Computed values

According to RPBE//r2SCAN+rVV10, the reaction CoCp2 → C10H9Co* + H* (by C-H scission; CoCp2 = bis(cyclopentadienyl)cobalt) on Ru (0001), bare (in-plane cell area 1.01 nm²) (remark: not checked against measurements) has a final-state energy with products adsorbed, relative to reactants at infinite separation of -0.53 eV.

According to rev-vdW-DF2, the elementary step BCl(ads) + H(ads) → HCl(ads) + B(ads) on Mo(321) (remark: not checked against measurements) has an energy change of the surface reaction, each species adsorbed on its own of 2.01 eV.